HSE06 hybrid DFT gives Rh2In3 [P-3m1] (at 8 GPa) a theoretical Eg of 0.0 eV.
HSE06 hybrid DFT predicts that Hf1 Pd1 Zn1 Zr1 [P4mm, tetragonal] has a theoretical Eg of 0.0 eV.
HSE12 predicts that Ba2 O4 Sn1 [Pbam, orthorhombic] (at the lattice parameters of Ba2PtO4) has a theoretical Eg of 4.3 eV.
HSE06 hybrid DFT gives Ba4AlGa3O10 [Fmm2] a theoretical Eg of 2.5 eV.
GW (G₀W₀@r2SCAN) gives As4 B1 Ga1 In2 [Pmm2, orthorhombic] a theoretical Eg of 0.5 eV.
optB88-vdW+U gives In2 S2 Se2 Zn1 [P1, triclinic] (under an applied pressure of 6 GPa) a theoretical Eg of 1.3 eV.
HISS gives zinc-blende MnO (remark: doubtful) a theoretical Eg of 1.2 eV. Experiment gives MnO (Fm-3m) a band gap of 3.6 eV (298 K).
mBEEF predicts that Ge1 Ni2 Pd1 Pt1 Si1 [P4mm, tetragonal] has a theoretical Eg of 0.0 eV.
DD-PBE0 gives CaAgSeI [R-3m] a theoretical Eg of 2.8 eV.
r2SCAN meta-GGA gives Be4 O1 S3 [P-43m, cubic] (at the lattice parameters of Be4Se3O) a theoretical Eg of 3.0 eV.
N12-SX predicts that Al1 Hg2 I4 In1 [P1, triclinic] (+2.25% biaxial strain parallel to (001)) has a theoretical Eg of 2.1 eV.
N12-SX predicts that β-Si3N4 (+1.12% shear deformation between [0001] and [11-20]) has a theoretical Eg of 6.1 eV. As measured, unstrained Si3N4 (amorphous) has a band gap of 5.0 eV (approximate value).